Relaxed structures from a DFT study of In on Al's site near the interface of Al2O3 on As-terminated In0.5Ga0.5As(001)

They can include metastable forms and reference structures, such as a clean host or a free molecule. Learned potentials proposed many of the starting structures, and made any amorphous part.

A periodic cell (Al57As56Ga24H4In25O81), relaxed in HSE06:
247
Lattice="11.849 0 0 0 11.7451 0 -0.5169 -0.4714 31.2563" pbc="T T T"
As 0.933 0.751 0.234
As 7.943 2.083 0.234
As 4.154 4.722 0.205
As 8.119 7.754 0.268
As 10.652 4.83 0.379
H 5.255 5.752 0.402
As 0.656 6.5 0.455
As 3.471 9.358 0.648
As 9.599 9.702 0.641
In 11.809 2.77 1.563
In 5.801 8.733 1.552
Ga 2.662 11.485 1.603
Ga 8.526 0.011 1.74
In 5.723 2.948 1.671
Ga 9.014 5.936 1.847
Ga 2.617 5.731 1.876
In 11.703 8.607 1.855
As 4.122 1.315 3.013
As 10.093 1.392 3.104
As 7.39 4.416 3.102
As 4.192 7.198 3.167
As 7.258 10.181 3.209
As 1.42 4.133 3.289
As 1.393 10.134 3.286
As 10.153 7.29 3.496
Ga 8.699 2.836 4.57
In 5.667 11.673 4.638
Ga 2.857 2.735 4.667
In 5.723 5.724 4.675
Ga 2.812 8.647 4.661
In 11.595 11.619 4.656
In 11.727 5.657 4.77
Ga 8.665 8.752 4.757
As 1.43 1.294 6.116
As 7.332 1.366 6.079
As 4.136 10.16 6.134
As 4.19 4.208 6.158
As 10.04 4.234 6.153
As 1.463 7.19 6.164
As 7.296 7.225 6.153
As 10.057 10.179 6.198
Ga 8.682 -0.089 7.593
In 5.782 2.778 7.645
In 11.692 2.777 7.583
Ga 2.812 5.706 7.592
Ga 8.689 5.752 7.598
In 5.728 8.706 7.623
In 11.68 8.658 7.615
Ga 2.774 11.593 7.624
As 4.168 1.307 9.105
As 10.084 1.328 9.055
As 1.423 4.268 9.055
As 7.345 4.291 9.103
As 4.156 7.182 9.059
As 10.061 7.2 9.089
As 1.424 10.121 9.103
As 7.339 10.175 9.074
In 11.662 -0.143 10.537
Ga 2.803 2.823 10.523
Ga 8.75 2.81 10.513
In 11.648 5.694 10.537
Ga 2.791 8.611 10.541
Ga 8.691 8.7 10.548
In 5.774 -0.143 10.599
In 5.731 5.757 10.57
As 1.398 1.383 11.96
As 7.395 1.387 12.01
As 10.104 4.199 12.046
As 1.388 7.152 12.005
As 7.315 7.232 12.033
As 4.215 10.032 11.999
As 10.073 10.161 12.028
As 4.142 4.283 12.053
Ga 2.815 -0.148 13.255
Ga 8.688 5.705 13.406
Ga 8.757 -0.05 13.503
In 5.84 2.88 13.489
Ga 2.714 5.705 13.53
In -0.22 8.613 13.454
In -0.131 2.778 13.585
In 5.765 8.64 13.649
As 4.213 1.254 14.701
As 1.402 10.233 14.719
As 10.034 7.092 14.886
As 7.364 4.378 15.034
As 4.072 7.103 15.042
As 7.495 10.185 14.951
As 10.179 1.327 15.143
As 1.431 4.199 15.153
Ga 2.697 8.798 16.201
In 5.757 -0.142 16.268
Ga 2.922 2.503 16.345
Ga 8.796 8.579 16.447
Ga 8.777 2.939 16.467
In 11.549 5.7 16.503
In -0.122 11.374 16.529
In 5.701 5.703 16.664
As 6.601 8.003 17.444
As 0.728 7.919 17.501
As 7.353 1.419 17.746
As 3.844 10.504 17.738
H 8.451 0.373 17.769
As 2.075 0.573 17.82
As 4.566 3.503 17.82
As 10.677 9.427 17.966
As 10.038 4.441 18.268
H 1.188 7.691 18.924
Al 3 4.068 19.466
O 1.386 4.744 19.742
O 9.571 -0.232 19.765
Al 6.975 7.823 19.821
Al -0.088 3.661 19.894
O 6.897 5.894 19.854
O 0.142 1.884 19.955
Al 8.66 5.701 19.979
O 7.007 9.563 20.069
In 5.174 10.705 20.096
Al 7.487 1.792 20.186
Al 1.92 0.954 20.278
O 8.821 7.462 20.376
O 3.846 0.555 20.521
Al 10.485 1.019 20.474
O 9.186 2.326 20.499
Al 8.225 10.732 20.509
O 3.813 5.257 20.567
O 2.711 2.719 20.743
O 6.085 2.824 20.703
O 6.974 0.227 20.774
Al 4.455 2.117 20.805
Al 5.481 5.8 20.892
Al 2.085 5.897 21.066
O 5.432 7.552 21.071
O 1.151 -0.161 21.359
O 2.573 7.56 21.446
O 11.19 3.819 21.604
O 8.775 4.942 21.606
O 0.337 6.401 21.628
Al 9.785 8.289 21.66
O 11.482 8.898 21.896
O 9.064 9.917 21.869
Al 9.361 3.297 22.003
Al 4.111 8.291 22.046
O 4.53 10.014 22.026
O 10.525 0.743 22.265
O 6.259 5.152 22.407
Al 0.601 10.389 22.433
O 4.431 2.743 22.532
Al 6.201 3.355 22.469
O 1.982 4.835 22.529
Al 1.013 7.846 22.464
O 7.794 2.535 22.601
Al 0.178 4.991 22.648
Al 2.711 3.273 22.722
Al 7.941 5.886 22.916
O 9.216 7.197 22.98
O 1.831 9.371 23.132
Al 9.701 10.872 23.21
Al 11.44 1.857 23.308
O 1.253 2.477 23.296
Al 4.745 10.987 23.53
O 5.869 0.769 23.736
O 10.094 2.972 23.666
O 4.073 7.696 23.748
O 11.354 10.744 23.857
O 8.437 0.042 23.997
Al 7.449 1.507 24.012
O 3.522 0.536 24.114
O 1.209 7.236 24.142
O 6.16 3.165 24.318
O 11.424 5.144 24.33
O 7.068 7 24.295
O 6.081 10.015 24.334
Al 4.628 1.96 24.429
O 8.334 4.846 24.371
O 8.995 9.447 24.513
O 3.22 3.326 24.616
Al 8.773 7.727 24.632
Al 2.548 8.547 24.594
Al 5.366 7.177 24.813
Al 9.954 4.256 24.888
O 3.726 9.975 24.854
Al 7.659 10.463 24.919
O 0.006 1.418 24.986
Al 6.691 4.678 25.097
Al 1.542 2.425 25.186
O 5.1 5.472 25.279
Al -0.134 -0.252 25.407
Al 0.821 5.996 25.376
Al 3.002 -0.278 25.661
O 7.889 1.673 25.809
Al 3.597 4.619 25.823
O 2.499 5.925 25.981
O 9.571 7.007 25.957
Al 5.276 9.864 25.962
O 1.34 10.77 25.965
O 1.002 3.753 26.208
O 2.454 1.333 26.271
O 4.933 2.008 26.253
O 5.302 8.108 26.325
O 2.2 8.451 26.344
O 9.86 3.449 26.449
O 10.333 0.081 26.495
Al 9.5 1.676 26.62
O 7.069 10.273 26.562
Al 6.55 2.367 26.743
O 6.83 4.126 26.743
O 4.394 11.132 26.868
O 0.294 6.671 26.959
Al 10.593 7.56 27.233
O 11.14 9.259 27.271
Al 1.127 9.576 27.362
Al 3.496 2.043 27.528
O 3.496 3.861 27.465
Al 2.156 7.003 27.492
Al 1.122 3.678 27.962
Al 10.615 10.835 27.987
Al 5.206 7.64 28.06
Al 7.662 10.045 28.222
Al 9.691 3.724 28.308
Al 6.759 4.861 28.344
O 3.837 6.549 28.279
O 6.886 2.044 28.41
O 9.362 1.953 28.386
O 6.584 6.593 28.43
O 8.356 8.494 28.381
O 0.448 11.129 28.4
O 1.834 2.137 28.601
O 11.359 4.132 28.645
Al 4.737 11.231 28.628
O 1.7 5.293 28.713
O 1.77 8.46 28.678
O 9.027 11.134 28.688
O 8.463 4.931 28.758
O 10.319 6.79 28.827
O 4.699 9.18 28.788
O 4.442 1.35 28.895
Al 3.617 4.904 28.98
O 6.532 11.199 28.99
Al 8.425 6.887 29.086
Al 7.977 0.82 29.19
O 5.424 4.112 29.21
O 2.968 11.052 29.185
Al 1.543 0.471 29.348
Al -0.08 5.771 29.278
Al 3.058 9.293 29.593
Al 5.661 2.368 29.682
H 9.476 9.448 30.463

A periodic cell (Al57As56Ga24H4In25O81, charge -1, net moment 1 μB), relaxed in HSE06:
247
Lattice="11.849 0 0 0 11.7451 0 -0.5169 -0.4714 31.2563" pbc="T T T"
As 4.06 4.748 0.146
As 0.972 0.691 0.259
As 8.168 7.681 0.29
As 8.43 1.836 0.384
As 10.655 4.748 0.399
H 5.258 5.655 0.375
As 0.638 6.441 0.475
As 3.534 9.351 0.637
As 9.692 9.587 0.657
In 5.96 2.737 1.303
In 5.865 8.701 1.538
In 11.806 2.689 1.587
Ga 2.753 11.485 1.615
Ga 8.739 11.623 1.81
Ga 2.636 5.733 1.856
Ga 9.035 5.847 1.879
In 11.774 8.549 1.879
As 4.265 1.334 2.922
As 7.394 4.276 3.008
As 10.219 1.303 3.237
As 4.243 7.172 3.155
As 7.335 10.123 3.222
As 1.465 4.099 3.264
As 1.472 10.098 3.287
As 10.195 7.231 3.5
Ga 2.956 2.714 4.592
Ga 8.744 2.791 4.552
In 5.789 5.644 4.595
In 5.724 11.655 4.586
Ga 2.884 8.617 4.658
In 11.726 11.557 4.742
In -0.068 5.606 4.763
Ga 8.712 8.696 4.761
As 1.546 1.294 6.121
As 7.373 1.332 6.073
As 4.239 4.191 6.133
As 10.074 4.204 6.149
As 7.328 7.162 6.127
As 4.205 10.148 6.121
As 1.509 7.163 6.154
As 10.103 10.132 6.212
Ga 8.728 -0.112 7.583
In -0.106 2.751 7.554
In 5.82 2.755 7.617
Ga 2.855 5.681 7.573
Ga 8.728 5.728 7.583
In -0.122 8.622 7.612
In 5.78 8.669 7.594
Ga 2.852 11.58 7.617
As 10.124 1.321 9.049
As 1.454 4.253 9.05
As 4.186 7.171 9.048
As 4.212 1.305 9.108
As 7.372 4.276 9.087
As 10.091 7.184 9.084
As 1.464 10.118 9.082
As 7.375 10.157 9.065
In -0.141 -0.145 10.523
Ga 2.825 2.804 10.517
Ga 8.775 2.81 10.497
In 5.75 5.733 10.55
In 11.672 5.684 10.524
Ga 2.815 8.61 10.518
Ga 8.737 8.7 10.534
In 5.813 -0.147 10.583
As 1.418 1.384 11.979
As 7.41 1.401 12.004
As 10.113 4.209 12.041
As 4.162 4.261 12.047
As 1.394 7.169 11.989
As 7.337 7.229 11.997
As 4.222 10.051 11.977
As 10.122 10.164 12.025
Ga 2.834 -0.151 13.28
Ga 8.689 5.72 13.392
Ga 8.813 -0.013 13.458
In 5.837 2.856 13.518
Ga 2.692 5.681 13.472
In -0.162 8.649 13.488
In -0.133 2.794 13.584
In 5.783 8.648 13.572
As 4.16 1.288 14.759
As 1.423 10.286 14.793
As 4.033 7.141 14.933
As 10.007 7.141 14.877
As 7.461 10.264 14.864
As 7.336 4.436 15.042
As 10.152 1.36 15.132
As 1.402 4.264 15.134
Ga 2.744 8.818 16.226
In 5.733 -0.1 16.271
Ga 8.823 8.789 16.314
Ga 2.791 2.54 16.402
Ga 8.743 2.972 16.452
In 11.525 5.762 16.503
In -0.078 -0.197 16.609
In 5.515 5.708 16.565
As 6.621 7.94 17.506
As 0.718 7.983 17.505
As 7.343 1.434 17.745
As 4.752 9.618 17.675
H 8.443 0.388 17.762
As 2.115 0.617 17.771
As 4.546 3.533 17.773
As 10.653 9.508 17.927
As 10.023 4.467 18.267
H 1.107 7.742 18.947
Al 2.989 4.024 19.459
O 1.381 4.722 19.741
O 9.572 -0.224 19.77
O 6.901 5.891 19.848
Al -0.116 3.678 19.897
Al 6.982 7.805 19.918
O 0.087 1.909 20.002
Al 8.665 5.681 20.015
O 7.068 9.528 20.124
In 5.21 10.671 20.104
Al 1.811 0.975 20.181
Al 7.458 1.784 20.188
O 3.884 0.497 20.417
O 8.822 7.445 20.397
Al 10.45 1.038 20.5
O 9.145 2.338 20.51
Al 8.248 10.729 20.533
O 3.803 5.234 20.555
O 2.711 2.679 20.741
O 6.046 2.795 20.708
O 6.983 0.211 20.778
Al 4.431 2.044 20.836
Al 5.47 5.769 20.88
Al 2.085 5.881 21.054
O 5.442 7.528 21.082
O 1.125 -0.159 21.317
O 2.583 7.548 21.429
O 11.149 3.846 21.603
O 8.74 4.944 21.645
O 0.338 6.406 21.599
Al 9.788 8.289 21.681
O 11.484 8.898 21.879
O 9.084 9.926 21.894
Al 9.325 3.296 22.024
O 4.536 10 22.032
Al 4.11 8.279 22.051
O 10.488 0.763 22.286
O 6.227 5.134 22.399
Al 1.02 7.851 22.435
Al 0.592 10.399 22.416
O 4.405 2.706 22.542
Al 6.17 3.339 22.473
O 1.961 4.823 22.517
O 7.765 2.527 22.626
Al 0.155 5.009 22.635
Al 2.691 3.259 22.721
Al 7.899 5.896 22.952
O 9.217 7.196 22.994
O 1.829 9.376 23.11
Al 9.681 10.887 23.247
Al 11.408 1.872 23.322
O 1.225 2.479 23.295
Al 4.73 10.976 23.543
O 10.064 2.989 23.679
O 4.062 7.682 23.747
O 5.842 0.756 23.76
O 11.35 10.757 23.852
O 8.421 0.072 24.035
O 3.498 0.53 24.114
Al 7.402 1.523 24.063
O 1.204 7.233 24.105
O 7.049 7.059 24.237
O 6.13 3.141 24.318
O 11.386 5.166 24.309
O 6.071 10.017 24.345
O 8.283 4.853 24.411
Al 4.603 1.951 24.46
O 8.98 9.477 24.523
O 3.204 3.333 24.617
Al 8.744 7.756 24.628
Al 2.531 8.541 24.585
Al 5.363 7.166 24.807
O 3.708 9.969 24.849
Al 9.927 4.274 24.901
Al 7.637 10.485 24.947
O -0.02 1.431 24.992
Al 1.51 2.44 25.181
Al 6.669 4.595 25.158
O 5.113 5.458 25.299
Al 0.808 5.994 25.344
Al -0.156 -0.239 25.413
Al 2.978 -0.279 25.661
Al 3.577 4.629 25.828
O 7.806 1.645 25.889
O 2.487 5.943 25.947
O 9.508 7.025 25.965
Al 5.256 9.858 25.97
O 1.318 10.782 25.966
O 0.958 3.786 26.174
O 2.425 1.345 26.252
O 4.905 2.033 26.288
O 5.289 8.101 26.31
O 2.168 8.465 26.331
O 9.818 3.446 26.448
O 10.299 0.089 26.487
Al 9.448 1.673 26.64
O 7.037 10.27 26.581
O 6.812 4.071 26.801
Al 6.501 2.317 26.905
O 0.262 6.7 26.884
O 4.374 11.143 26.852
Al 10.574 7.559 27.215
O 11.106 9.265 27.256
Al 1.095 9.587 27.36
Al 3.424 2.065 27.531
O 3.397 3.882 27.468
Al 2.106 7.013 27.475
Al 1.094 3.714 27.935
Al 5.18 7.644 28.047
Al 10.572 10.833 27.98
O 3.793 6.579 28.241
Al 9.654 3.727 28.321
Al 7.619 10.06 28.25
O 9.302 1.966 28.387
Al 6.722 4.867 28.375
O 6.556 6.601 28.425
O 8.309 8.508 28.419
O 0.403 11.139 28.39
O 1.764 2.147 28.577
O 6.817 2.085 28.609
O 11.326 4.139 28.634
Al 4.697 11.25 28.62
O 1.63 5.358 28.669
O 1.731 8.47 28.669
O 8.992 11.138 28.676
O 8.433 4.941 28.773
O 10.304 6.794 28.812
O 4.673 9.192 28.756
O 4.371 1.361 28.869
Al 3.558 4.963 28.991
O 6.486 11.222 29.004
Al 8.402 6.893 29.095
O 5.328 4.173 29.171
O 2.926 11.047 29.155
Al 1.503 0.473 29.346
Al 7.963 0.818 29.283
Al -0.124 5.762 29.319
Al 3.036 9.29 29.577
Al 5.462 2.45 29.773
H 9.529 9.395 30.48

A periodic cell (Al115As112Ga48H8In49O162), relaxed in HSE06:
494
Lattice="11.849 11.7451 0 -11.849 11.7451 0 -0.5169 -0.4714 31.2563" pbc="T T T"
As 4.152 4.732 0.205
As -10.915 12.477 0.234
As 0.937 12.484 0.226
As -3.911 13.8 0.236
As 7.947 13.81 0.245
As 4.16 16.469 0.206
As -3.723 7.742 0.273
As -3.726 19.478 0.277
As -1.198 4.841 0.399
H 5.251 5.768 0.387
As -1.197 16.583 0.385
H 5.259 17.506 0.389
As 0.668 6.505 0.486
As 0.669 18.248 0.467
As -8.38 9.368 0.647
As 3.468 9.364 0.636
As -2.243 9.695 0.643
As 9.605 9.688 0.646
In -6.05 8.729 1.543
In 5.798 8.725 1.541
In -0.039 2.762 1.555
Ga -9.18 11.494 1.616
Ga 2.669 11.491 1.607
In -0.043 14.509 1.552
Ga -3.32 11.749 1.749
In -6.118 14.703 1.661
In 5.735 14.701 1.667
Ga 8.533 11.748 1.751
Ga 2.627 5.73 1.898
Ga -2.837 5.937 1.872
In -0.142 8.616 1.871
Ga 2.626 17.476 1.887
Ga -2.835 17.677 1.868
In -0.138 20.356 1.865
As -7.72 13.079 3.014
As 4.128 13.077 3.009
As -4.463 4.415 3.114
As -1.758 13.144 3.104
As 10.093 13.144 3.106
As -4.462 16.157 3.112
As 4.191 7.209 3.174
As -4.6 10.179 3.206
As 7.249 10.177 3.203
As 4.191 18.951 3.17
As 1.421 4.123 3.289
As 1.398 10.143 3.293
As 1.422 15.869 3.282
As 1.398 21.883 3.295
As -1.698 7.304 3.509
As -1.693 19.043 3.504
In -6.186 11.678 4.635
In 5.664 11.678 4.631
Ga -3.151 14.581 4.586
Ga 8.698 14.583 4.586
In 5.721 5.733 4.679
Ga 2.807 8.651 4.677
In -0.255 11.628 4.656
In 11.594 11.626 4.657
Ga -8.993 14.483 4.682
Ga 2.856 14.484 4.677
In 5.718 17.478 4.68
Ga 2.808 20.392 4.677
In -0.123 5.655 4.762
Ga -3.194 8.764 4.768
Ga 8.659 8.76 4.762
In -0.12 17.398 4.762
As -7.716 10.17 6.138
As 4.133 10.175 6.135
As -10.425 13.041 6.122
As 1.426 13.043 6.119
As -4.524 13.109 6.083
As 7.323 13.112 6.079
As -1.815 4.249 6.157
As 4.181 4.226 6.162
As -4.561 7.232 6.159
As 1.453 7.189 6.167
As -1.801 10.199 6.2
As 10.046 10.199 6.199
As -1.812 15.992 6.156
As 4.181 15.969 6.161
As 1.456 18.932 6.168
As -4.558 18.977 6.156
In -0.167 2.788 7.584
Ga 2.798 5.714 7.61
Ga -3.17 5.764 7.61
In -6.126 8.714 7.632
In -0.179 8.67 7.606
In 5.722 8.717 7.625
Ga -9.082 11.598 7.633
Ga 2.768 11.602 7.632
Ga -3.171 11.668 7.613
Ga 8.674 11.67 7.609
In -6.078 14.531 7.64
In -0.163 14.532 7.585
In 5.771 14.531 7.64
Ga -3.167 17.509 7.607
Ga 2.801 17.458 7.611
In -0.178 20.415 7.603
As -4.519 4.298 9.1
As 1.405 4.273 9.066
As -1.797 7.222 9.087
As 4.14 7.202 9.061
As -10.443 10.132 9.101
As 1.411 10.131 9.097
As -4.515 10.184 9.087
As 7.328 10.19 9.08
As -7.697 13.069 9.1
As -1.771 13.095 9.068
As 4.153 13.072 9.102
As 10.069 13.1 9.067
As -4.516 16.043 9.097
As 1.411 16.016 9.07
As 4.143 18.941 9.07
As -1.798 18.97 9.082
In -0.196 -0.12 10.54
Ga -3.124 2.832 10.533
Ga 2.78 2.819 10.535
In -0.223 5.714 10.539
Ga 2.773 8.631 10.549
In -0.183 11.622 10.541
Ga -3.116 14.577 10.525
Ga 2.785 14.566 10.545
In -0.221 17.461 10.531
Ga 2.771 20.375 10.546
In 5.708 5.758 10.56
Ga -3.151 8.719 10.565
Ga 8.691 8.724 10.554
In -6.089 11.625 10.591
In 5.755 11.622 10.596
In 5.706 17.492 10.573
As 1.375 1.395 11.988
As 4.127 4.274 12.042
As -4.543 7.228 12.014
As 1.365 7.171 12.003
As -7.665 10.072 11.989
As 4.184 10.069 11.993
As -1.755 10.176 12.041
As 10.069 10.188 12.037
As 1.391 13.133 11.993
As -4.476 13.153 12.013
As 7.362 13.154 12.018
As -1.764 15.977 12.047
As 1.36 18.921 12.004
As -4.55 18.99 12.001
As -1.769 4.23 12.055
As 4.133 16.011 12.071
Ga -9.055 11.611 13.298
Ga 2.8 11.602 13.319
Ga -3.193 5.719 13.43
Ga -3.192 17.48 13.397
Ga 2.675 5.683 13.494
In -0.181 8.658 13.503
Ga -3.067 11.741 13.476
Ga 8.752 11.737 13.494
In -6.048 14.615 13.516
Ga 2.664 17.433 13.495
In -0.202 20.413 13.482
In -0.168 2.806 13.604
In -6.095 8.66 13.575
In 5.748 8.656 13.59
In -0.156 14.552 13.588
In 5.798 14.59 13.556
As -10.463 10.289 14.798
As 1.427 10.251 14.817
As -7.718 13.05 14.763
As 4.156 13.001 14.807
As -1.86 7.147 14.885
As 4.013 7.139 14.933
As -4.411 10.259 14.873
As 7.397 10.278 14.897
As -1.875 18.906 14.867
As 4.014 18.896 14.943
As -4.545 16.191 15.032
As -1.724 1.355 15.139
As 1.385 4.26 15.141
As -4.533 4.409 15.071
As -1.701 13.103 15.135
As 1.392 15.997 15.147
Ga -9.138 8.824 16.231
Ga -3.036 8.789 16.324
Ga 8.769 8.786 16.31
Ga 2.85 8.873 16.286
In -6.15 11.644 16.26
In 5.637 11.556 16.399
Ga -9.072 14.294 16.423
Ga 2.788 14.271 16.424
Ga -3.133 14.72 16.423
Ga -3.129 2.936 16.503
In -0.319 5.789 16.513
In -0.344 17.52 16.471
In 5.507 5.732 16.572
In -11.954 11.547 16.622
In -0.077 11.524 16.605
In 5.504 17.454 16.564
As -5.246 7.942 17.511
As 0.741 8.002 17.502
As 6.575 7.978 17.516
As 0.693 19.724 17.505
As -7.112 9.608 17.67
H -3.432 12.134 17.731
H 8.456 12.067 17.75
As -4.53 13.181 17.716
As 2.13 12.321 17.787
As -9.75 12.353 17.768
As 7.347 13.102 17.797
As -7.297 15.287 17.771
As 4.579 15.254 17.769
As -1.196 9.495 17.935
As 4.684 9.595 17.867
As -1.224 21.233 17.913
As -1.803 4.447 18.267
As -1.866 16.261 18.252
H 1.075 19.469 18.946
H 1.066 7.718 18.953
Al 3.007 15.682 19.446
Al 3.011 4.03 19.466
O 1.406 4.73 19.756
O -4.932 5.866 19.836
O -2.34 11.526 19.756
O 9.662 11.492 19.764
O 1.404 16.385 19.755
O -4.971 17.659 19.839
Al -0.083 3.676 19.898
Al -4.871 7.778 19.916
Al 6.927 7.861 19.914
O -0.035 13.69 19.943
Al -0.178 15.478 19.869
O 0.14 1.908 20.04
Al -3.165 5.663 19.987
Al -3.218 17.462 19.988
In -6.669 10.647 20.092
Al 1.549 12.799 20.076
Al -4.428 13.517 20.146
O -4.808 9.499 20.154
O 6.969 9.633 20.185
Al -10.002 12.687 20.187
Al 7.531 13.485 20.234
O 4.573 12.104 20.295
O -3.017 7.429 20.384
O -7.994 12.228 20.439
O -3.072 19.233 20.41
Al -1.327 1.011 20.517
O -2.632 2.301 20.534
Al -3.639 10.712 20.536
Al 8.373 10.675 20.524
Al -1.497 12.8 20.485
O -2.756 14.099 20.5
O 3.821 5.243 20.568
Al 5.67 10.837 20.645
O 3.825 16.886 20.564
Al 4.533 13.713 20.742
O 2.757 14.226 20.663
O -5.812 14.534 20.711
O 6.137 14.535 20.706
O -4.905 11.948 20.763
Al -7.418 13.773 20.844
O -9.117 14.433 20.756
Al -6.359 5.717 20.87
Al 5.478 5.781 20.892
O 7.171 11.91 20.977
Al 2.119 5.891 21.061
O -6.403 7.477 21.08
O 5.468 7.544 21.106
Al 2.12 17.555 21.055
O -10.717 11.542 21.307
O 1.134 11.633 21.283
O 2.621 7.57 21.418
O 2.613 19.222 21.437
O -0.666 3.867 21.602
O -3.078 4.929 21.62
O 0.38 6.423 21.617
Al -2.034 8.279 21.648
O -0.707 15.57 21.601
O -3.109 16.697 21.609
O 0.375 18.088 21.61
Al -2.02 19.98 21.688
O -0.333 8.921 21.861
O -2.751 9.908 21.871
O 9.14 9.869 21.896
O -0.322 20.578 21.879
Al -2.467 3.299 22.019
Al -7.72 8.239 22.048
Al 4.144 8.342 22.016
O -7.306 9.965 22.03
O 4.746 10.056 22.02
Al -2.533 15.051 22.014
O -1.323 0.714 22.307
O -1.363 12.503 22.261
O -5.583 5.114 22.402
Al 1.062 7.887 22.402
Al 0.627 10.427 22.375
O -5.612 16.872 22.409
Al 1.058 19.53 22.446
Al 0.634 22.085 22.406
O 1.995 4.828 22.535
O 4.441 14.394 22.487
Al -5.677 15.073 22.476
Al 6.21 15.061 22.457
O 1.988 16.471 22.496
Al 0.194 5.013 22.638
O -4.078 14.278 22.628
O 7.823 14.27 22.632
O -7.433 14.42 22.56
Al 0.189 16.693 22.644
Al 2.7 3.247 22.719
Al 2.728 14.911 22.704
Al -3.902 5.879 22.922
Al -3.931 17.627 22.93
O -2.594 7.184 22.974
O 1.906 9.429 23.049
O -2.602 18.901 23.001
O -9.981 9.317 23.108
Al -2.132 10.86 23.216
Al 9.739 10.854 23.233
Al -0.401 1.834 23.332
O 1.252 2.45 23.306
Al -0.44 13.596 23.32
O 1.248 14.157 23.291
Al -7.096 10.942 23.535
Al 4.797 10.983 23.588
O -1.719 2.981 23.678
O 4.093 7.737 23.719
O -1.778 14.72 23.671
O -7.755 7.655 23.751
O -0.456 10.775 23.823
O -5.979 12.475 23.753
O 5.902 12.487 23.757
O -0.454 22.432 23.851
O -3.406 11.773 23.996
O 8.47 11.755 24.03
Al -4.408 13.23 24.021
Al 7.484 13.22 24.019
O 1.221 7.325 24.098
O -8.328 12.234 24.117
O 3.546 12.268 24.114
O 1.244 18.92 24.125
O -0.402 5.18 24.327
O -4.755 7.016 24.257
O -5.747 9.977 24.333
O -5.717 14.884 24.329
O 6.151 14.886 24.308
O -0.417 16.859 24.323
O -4.78 18.764 24.263
O -3.503 4.839 24.384
O 6.119 10 24.379
Al -7.233 13.667 24.437
Al 4.651 13.689 24.426
O -3.544 16.584 24.385
O -2.816 9.446 24.507
O 9.025 9.416 24.543
O 3.213 3.295 24.625
Al -3.049 7.723 24.617
Al -9.28 8.499 24.589
Al 2.567 8.587 24.561
O 3.237 15.041 24.597
Al -3.063 19.443 24.642
Al -6.45 7.155 24.806
Al 5.368 7.177 24.792
Al -1.866 4.267 24.9
O -8.105 9.931 24.856
O 3.757 9.98 24.853
Al -4.173 10.442 24.916
Al -1.91 16.009 24.892
O 0.008 1.369 24.995
Al 7.699 10.437 24.966
O -0.022 13.181 25.011
Al -5.14 4.627 25.099
Al -5.186 16.386 25.104
Al 1.547 2.379 25.202
Al 1.541 14.16 25.181
O 5.086 5.47 25.261
Al 0.811 6.109 25.324
O 5.136 17.195 25.275
Al -11.97 11.443 25.408
Al -0.124 11.495 25.399
Al 0.849 17.681 25.373
Al -8.833 11.423 25.669
Al 3.017 11.463 25.664
Al 3.575 4.605 25.811
O -3.96 13.403 25.812
O 7.905 13.401 25.814
Al 3.627 16.34 25.808
O 2.463 5.904 25.946
O 1.353 10.758 25.938
O -2.269 7 25.953
Al -6.55 9.829 25.962
Al 5.304 9.845 25.997
O -10.495 10.73 25.97
O 2.532 17.645 25.976
O -2.278 18.702 25.965
O 0.986 3.661 26.241
O 1.019 15.506 26.193
O -6.522 8.075 26.325
O 5.311 8.086 26.32
O 2.222 8.445 26.317
O -9.383 13.03 26.281
O 2.457 13.07 26.263
O -6.918 13.715 26.261
O 4.945 13.728 26.253
O 2.208 20.161 26.338
O -1.991 15.188 26.449
O -1.979 3.436 26.451
O -1.517 11.806 26.483
O 10.337 11.785 26.495
Al -2.323 1.654 26.615
O -4.755 10.239 26.559
O 7.088 10.253 26.601
Al -2.341 13.41 26.609
Al -5.304 14.084 26.749
O -5.041 15.847 26.75
O 6.841 15.836 26.749
Al 6.562 14.077 26.755
O 0.297 6.711 26.919
O -7.433 11.093 26.866
O 4.405 11.122 26.875
O 0.312 18.382 26.94
Al -1.264 7.558 27.245
Al -1.235 19.26 27.226
O -0.703 9.254 27.267
Al 1.134 9.561 27.339
O -0.702 20.966 27.27
Al 1.136 21.285 27.361
O 3.498 3.846 27.456
Al 2.146 6.99 27.472
Al -8.354 13.768 27.531
Al 3.505 13.775 27.525
O 3.514 15.588 27.453
Al 2.168 18.718 27.485
Al 1.11 3.643 27.974
Al -1.222 10.828 27.98
Al 10.62 10.798 27.99
Al 1.128 15.412 27.954
Al -6.633 7.614 28.061
Al 5.204 7.612 28.054
Al -4.163 10.016 28.219
Al -2.154 3.701 28.304
Al -5.082 4.841 28.344
O 3.826 6.526 28.253
Al 7.669 10.019 28.263
Al -2.155 15.451 28.306
O 3.849 18.269 28.278
O -2.476 1.929 28.38
O -5.251 6.574 28.434
O 6.578 6.568 28.436
O -3.452 8.465 28.372
O 8.357 8.466 28.406
O -11.397 11.095 28.402
O 0.463 11.128 28.375
O -2.48 13.678 28.377
O -4.957 13.769 28.415
O 6.896 13.76 28.42
Al -5.098 16.581 28.351
O 1.848 2.112 28.616
Al -7.099 11.204 28.625
Al 4.746 11.221 28.639
O 1.843 13.872 28.589
O -0.484 15.851 28.645
O -0.493 4.098 28.676
O 1.683 5.278 28.705
O 1.778 8.452 28.655
O -2.807 11.114 28.69
O 9.039 11.109 28.706
O 1.708 17.015 28.711
O 1.782 20.173 28.674
O -3.378 4.908 28.759
O -1.511 6.758 28.831
O -7.139 9.152 28.791
O 4.703 9.159 28.776
O -3.389 16.652 28.756
O -1.518 18.501 28.823
O -7.4 13.067 28.894
O 4.448 13.084 28.896
Al 3.607 4.886 28.97
O -5.301 11.169 28.982
O 6.536 11.178 29.017
Al 3.628 16.626 28.976
Al -3.409 6.861 29.094
Al -3.417 18.6 29.093
O -8.874 11.025 29.172
O 2.976 11.042 29.18
Al -3.866 12.542 29.187
Al 7.995 12.547 29.201
O -6.432 15.83 29.214
O 5.434 15.835 29.209
Al -0.084 5.729 29.327
Al -10.299 12.187 29.345
Al 1.551 12.206 29.34
Al -0.076 17.484 29.3
Al -8.783 9.269 29.588
Al 3.061 9.281 29.579
Al -6.188 14.087 29.683
Al 5.67 14.094 29.69
H -2.368 9.446 30.465
H -2.369 21.179 30.467
